Calculated properties

Formula & Symmetry & Method & Remark & Result \\
\hline
MgTe & F-43m & Boltzmann equation in r²SCAN & - & ratio of the best direction's lattice thermal conductivity to the worst's at 300 K by the Boltzmann equation in r2SCAN 1.00; lattice thermal conductivity in its worst direction at 300 K by the Boltzmann equation in r2SCAN 18.13 W/(m K); mean width of the phonons, as a share of their frequency, in r2SCAN at 300 K 0.8 %; mean lattice thermal conductivity at 300 K by the Boltzmann equation in r2SCAN 18.13 W/(m K) \\
V$_{4}$YGd$_{3}$O$_{16}$ & C222, orthorhombic & Boltzmann equation in r²SCAN & without scattering by spins & ratio of the best direction's lattice thermal conductivity to the worst's at 300 K by the Boltzmann equation in r2SCAN 1.24; lattice thermal conductivity in its worst direction at 300 K by the Boltzmann equation in r2SCAN 5.95 W/(m K); mean lattice thermal conductivity in r2SCAN at 300 K 6.5 W/(m K) \\
ZnCdMg$_{14}$O$_{16}$ & P4/mmm, tetragonal & Boltzmann equation in r²SCAN & - & ratio of the best direction's lattice thermal conductivity to the worst's at 300 K by the Boltzmann equation in r2SCAN 1.03; lattice thermal conductivity in its worst direction at 300 K by the Boltzmann equation in r2SCAN 15.58 W/(m K); mean width of the phonons, as a share of their frequency, at 300 K by the Boltzmann equation in r2SCAN 1.28 %; mean lattice thermal conductivity at 300 K by the Boltzmann equation in r2SCAN 15.71 W/(m K); mean lattice thermal conductivity in r2SCAN at 300 K in grains of 20 nm 5.14 W/(m K) \\
fluorite EuF$_{2}$ & - & Boltzmann equation in r²SCAN & without scattering by electrons or spins & ratio of the best direction's lattice thermal conductivity to the worst's at 300 K by the Boltzmann equation in r2SCAN 1.00; lattice thermal conductivity in its worst direction at 300 K by the Boltzmann equation in r2SCAN 6.11 W/(m K); mean lattice thermal conductivity in r2SCAN at 300 K 6.11 W/(m K) \\
IrMnO$_{4}$ & I4$_{1}$md, tetragonal & Boltzmann equation in r²SCAN & without scattering by spins & ratio of the best direction's lattice thermal conductivity to the worst's at 300 K by the Boltzmann equation in r2SCAN 1.22; lattice thermal conductivity in its worst direction at 300 K by the Boltzmann equation in r2SCAN 43.79 W/(m K); mean lattice thermal conductivity in r2SCAN at 300 K 47.0 W/(m K) \\
In$_{2}$GeSe & I$\bar{4}$2d, tetragonal & Boltzmann equation in r²SCAN+rVV10 & - & ratio of the best direction's lattice thermal conductivity to the worst's at 300 K by the Boltzmann equation in r2SCAN 1.06; lattice thermal conductivity in its worst direction at 300 K by the Boltzmann equation in r2SCAN 6.15 W/(m K); mean width of the phonons, as a share of their frequency, in r2SCAN with dispersion forces at 300 K 1.6 %; mean lattice thermal conductivity at 300 K by the Boltzmann equation in r2SCAN 6.38 W/(m K) \\
Zr8O3N & C2/m & Boltzmann equation in r²SCAN & without scattering by electrons; metallic, and in good metals electrons carry most of the heat; the lattice part leaves out scattering by electrons, so may be too high & ratio of the best direction's lattice thermal conductivity to the worst's at 300 K by the Boltzmann equation in r2SCAN 1.23; lattice thermal conductivity in its worst direction at 300 K by the Boltzmann equation in r2SCAN 13.48 W/(m K); mean lattice thermal conductivity in r2SCAN at 300 K 15.5 W/(m K) \\
Zn$_{2}$MgTe$_{3}$ & Cc, monoclinic & Boltzmann equation in r²SCAN+rVV10 & - & ratio of the best direction's lattice thermal conductivity to the worst's at 300 K by the Boltzmann equation in r2SCAN 1.12; lattice thermal conductivity in its worst direction at 300 K by the Boltzmann equation in r2SCAN 11.03 W/(m K); mean width of the phonons, as a share of their frequency, at 300 K by the Boltzmann equation in r2SCAN 1.03 %; mean lattice thermal conductivity at 300 K by the Boltzmann equation in r2SCAN 11.58 W/(m K) \\
Gd$_{6}$TeO$_{12}$ & R$\bar{3}$, rhombohedral & Boltzmann equation in r²SCAN & without scattering by spins & ratio of the best direction's lattice thermal conductivity to the worst's at 300 K by the Boltzmann equation in r2SCAN 1.25; lattice thermal conductivity in its worst direction at 300 K by the Boltzmann equation in r2SCAN 4.93 W/(m K); mean lattice thermal conductivity in r2SCAN at 300 K 5.35 W/(m K) \\
Ca$_{5}$SrO$_{6}$ & C2/m, monoclinic & Boltzmann equation in r²SCAN & - & ratio of the best direction's lattice thermal conductivity to the worst's at 300 K by the Boltzmann equation in r2SCAN 1.16; lattice thermal conductivity in its worst direction at 300 K by the Boltzmann equation in r2SCAN 8.25 W/(m K); mean width of the phonons, as a share of their frequency, in r2SCAN at 300 K 1.9 %; mean lattice thermal conductivity in r2SCAN at 300 K 8.9 W/(m K) \\
hexagonal InFeO$_{3}$ & P6$_{3}$/mmc, hexagonal & Boltzmann equation in r²SCAN & without scattering by spins & ratio of the best direction's lattice thermal conductivity to the worst's at 300 K by the Boltzmann equation in r2SCAN 1.15; lattice thermal conductivity in its worst direction at 300 K by the Boltzmann equation in r2SCAN 17.59 W/(m K); mean lattice thermal conductivity in r2SCAN at 300 K 19.32 W/(m K) \\
Mg$_{3}$P$_{2}$ & P4$_{2}$/nmc, tetragonal & Boltzmann equation in r²SCAN+rVV10 & - & ratio of the best direction's lattice thermal conductivity to the worst's at 300 K by the Boltzmann equation in r2SCAN 1.06; lattice thermal conductivity in its worst direction at 300 K by the Boltzmann equation in r2SCAN 4.81 W/(m K); mean width of the phonons, as a share of their frequency, in r2SCAN with dispersion forces at 300 K 1.6 %; mean lattice thermal conductivity at 300 K by the Boltzmann equation in r2SCAN 4.99 W/(m K) \\